DFT results

* a-In–Ga–Zn–O with cation ratio In:Ga:Zn = 2:3:1, O atom (neighbours Ga at 1.87 Å (which has 4 O), In at 2.10 Å (4 O), In at 2.25 Å (6 O); 3.1 Å from the defect) at an O vacancy with one H 3.3 Å away (charge 0; as H on metal; the missing O was bonded to 2 In, 1 Ga and 1 Zn; the metals nearest to the vacant site are In at 1.9 Å, In at 2.0 Å, In at 2.6 Å, In at 2.8 Å and Ga at 3.4 Å): HSE06 on r2SCAN geometries (remark: not checked against measurements; a learned potential made the glass; this form is never the stable one in HSE06) one-third of the trace of the ¹⁷O hyperfine tensor -75.0 MHz, principal value of A(¹⁷O) with the smallest magnitude -58.0 MHz, ¹⁷O hyperfine tensor eigenvalue of second-largest magnitude -58.0 MHz, largest-magnitude principal value of the ¹⁷O hyperfine tensor -107 MHz
* a-InGaZnO4 obtained at a quenching rate of 270 K ps⁻¹, O atom (neighbours Ga at 1.87 Å (which has 4 O), Ga at 2.02 Å (5 O), In at 2.27 Å (6 O); 5.47 Å from the defect) at an O vacancy holding one H (charge 0; as H on metal; the missing O was bonded to 2 In, 1 Ga and 1 Zn; nearest metals Ga at 1.8 Å, Zn at 2.0 Å, In at 2.3 Å, In at 3.6 Å and In at 3.7 Å): r2SCAN (remark: not checked against measurements; a learned potential made the glass; this form is never the stable one in HSE06) one-third of the trace of the ¹⁷O hyperfine tensor -78.0 MHz, principal value of A(¹⁷O) with the smallest magnitude -68.0 MHz, ¹⁷O hyperfine tensor eigenvalue of second-largest magnitude -68.0 MHz, largest-magnitude principal value of the ¹⁷O hyperfine tensor -98.0 MHz
* a-In–Ga–Zn–O with cation ratio In:Ga:Zn = 1:1:2, O atom (neighbours Ga at 1.86 Å (which has 3 O), Zn at 1.96 Å (4 O), Zn at 2.09 Å (5 O), Zn at 2.10 Å (4 O); 3.26 Å from the defect) at an O vacancy with one H 3.4 Å away (charge 0; as H on metal; the missing O was bonded to 2 Ga and 1 Zn; the metals nearest to the vacant site are Ga at 1.3 Å, Ga at 2.0 Å, Zn at 2.6 Å, Zn at 3.1 Å and Zn at 3.4 Å): LAK on r2SCAN geometries (remark: not checked against measurements; a learned potential made the glass; this form is never the stable one in HSE06) one-third of the trace of the ¹⁷O hyperfine tensor -28.2 MHz, principal value of A(¹⁷O) with the smallest magnitude -16.4 MHz, ¹⁷O hyperfine tensor eigenvalue of second-largest magnitude -16.8 MHz, largest-magnitude principal value of the ¹⁷O hyperfine tensor -51.3 MHz
* a-In–Ga–Zn–O with cation ratio In:Ga:Zn = 2:1:1, O atom (neighbours Ga at 1.84 Å (which has 4 O), In at 2.12 Å (4 O), In at 2.18 Å (5 O); 3.22 Å from the defect) at an O vacancy with one H 2.3 Å away (charge 0; as H on metal; the missing O was bonded to 4 In; the metals nearest to the vacant site are In at 1.9 Å, In at 2.3 Å, In at 2.6 Å, In at 2.8 Å and In at 3.5 Å): HSE06 on r2SCAN geometries (remark: not checked against measurements; a learned potential made the glass; this form is never the stable one in HSE06) one-third of the trace of the ¹⁷O hyperfine tensor -61.8 MHz, principal value of A(¹⁷O) with the smallest magnitude -52.1 MHz, ¹⁷O hyperfine tensor eigenvalue of second-largest magnitude -52.4 MHz, largest-magnitude principal value of the ¹⁷O hyperfine tensor -80.9 MHz